First-principles data

According to DD-PBE0 on HSE06 geometries, Ca on Hf's site next to W on Hf's site in monoclinic HfO2 [P21/c] (charge +1, spin 1/2, about C1 symmetry, nucleus: Hf with 7 O at 2.05 to 2.26 Å, 3.78 Å from the atom with the most spin) (remark: this charge is never the stable one; the isotropic part lacks core polarization) has an A_iso(¹⁷⁷Hf) of -3.24 MHz and an axial part (A∥ − A_iso)/2 of the ¹⁷⁷Hf hyperfine tensor of 0.05 MHz.